As measured, AlN (wurtzite, P63mc) has an electron affinity of 1.9 eV (298 K). When the (11-20) surface of wurtzite AlN in P63mc (9.3 Å film) is calculated with PBEsol, the electron affinity is 2.92 eV.

When the (010) ordered CdSe0.25Te0.75 surface in Cm (thickness t = 6.9 Å) is calculated with HSE06@PBE, the electron affinity is 3.67 eV.

We ran PBE on the (110) surface of zinc-blende BP in F-43m (20.8 Å film) and found that its electron affinity is 5.11 eV.

When a sheet of ordered In0.25Ga0.75Se is calculated with HSE06 (remark: doubtful), the electron affinity is 3.65 eV.